HSE06 with spin-orbit coupling where it matters, over all directions predicts that tetragonal Li2Ca4SbAsO2 (P4/mmm) (carriers: both) has an effective mass of electrons of 0.24 mₑ.

HSE06 with spin-orbit coupling where it matters gives vacancy-ordered double perovskite cesium tellurium chloride an effective mass of electrons of 0.84 mₑ.

HSE06 with spin-orbit coupling where it matters, over all directions gives orthorhombic TiSnS3 (Pnma) (carriers: electrons) an effective mass of electrons of 0.99 mₑ.

r²SCAN+rVV10, without spin-orbit coupling, over all directions gives tetragonal Ba3Sn2O5S2 (P4/mmm) an effective mass of electrons of 0.25 mₑ.

HSE06 with spin-orbit coupling where it matters, over all directions gives rhombohedral InGeSe3 (R-3) (carriers: electrons) an effective mass of electrons of 0.15 mₑ.

r²SCAN+rVV10, without spin-orbit coupling, over all directions gives trigonal TmAgGeTe3 (P3m1) an effective mass of electrons of 0.67 mₑ.

r²SCAN, without spin-orbit coupling, over all directions gives tetragonal ordered CdSe0.25S0.75 (I-42m) an effective mass of electrons of 0.15 mₑ.

HSE06 with spin-orbit coupling where it matters, over all directions gives chalcopyrite BeGeAs2 an effective mass of electrons of 0.37 mₑ.